crystal; symmetry; case; method; remark; ratio to the clean film's ballistic conductance (along the same crystal direction)
tetragonal NbAs; No. 109; unsupported 0.69-nm-thick nanosheet with (100) faces, made, 4 atomic planes, ordered array of 2.4 O adatoms per nm² on the upper surface, at 300 K, current flow in the [001] direction; RPBE on rescaled r2SCAN geometries; "not checked against measurements; a slightly lower magnetic state may exist; for the clean film: a slightly lower magnetic state may exist"; 0.625
cubic Al3Sc; No. 221; unsupported 0.71-nm-thick nanosheet with (111) faces, made, 3 atomic planes, ordered array of 3.5 Cl adatoms per nm² on the upper surface, at 300 K, current flow in the [10-1] direction; RPBE on rescaled r2SCAN geometries; "not checked against measurements; for the clean film: very sensitive to the Fermi level"; 0.965
hexagonal MoP; No. 187; unsupported 1.13-nm-thick nanosheet with (11-20) faces, made, 7 atomic planes, ordered array of 5.6 N adatoms per nm² on the upper surface, at 300 K, current flow in the [1-100] direction; RPBE on rescaled r2SCAN geometries; "not checked against measurements; functionals differ widely on its moments; for the clean film: very sensitive to the Fermi level"; 1.31
TaAs; I41md; free-standing 1.17 nm thick (001) film, 8 atomic layers, unlike faces with the top one Ta-terminated, with 8.4 O atoms/nm² adsorbed in an ordered layer on the top face, 300 K, current along the more conductive in-plane <100> axis; r2SCAN; "not checked against measurements; for the clean film: a lower magnetic state may have been missed; for the clean film: magnetic here, unlike the bulk, perhaps spuriously"; 1.12
TaN; P-6m2; free-standing 1.3 nm thick (0001) film, 9 atomic layers, both faces Ta-terminated, with 6.7 H atoms/nm² adsorbed in an ordered layer on the top face, 300 K, current along [1-100]; r2SCAN; "not checked against measurements; a slightly lower magnetic state may exist; for the clean film: magnetic here, unlike the bulk, perhaps spuriously; for the clean film: functionals differ widely on its moments; for the clean film: not relaxed again in its lowest spin state; for the clean film: another spin state competes"; 0.778